Calculated properties

* calcium hexafluoroplumbate(IV) (CaPbF6) (space group Fm-3m): BLYP static k value 5.5